First-principles data

r²SCAN+rVV10 gives a single copper atom on the (100) face of silver a distance to the closest Ag atom at the transition state for the easiest surface hop of 2.45 Å, a height h at the TS of the most favorable hop, above the top atom of the clean surface of 1.87 Å, a Bader charge at the transition state for the most favourable hop of 0.03 e and an unsigned Hirshfeld spin moment of the adatom in the transition state for the easiest hop of 0.00 Bohr magnetons.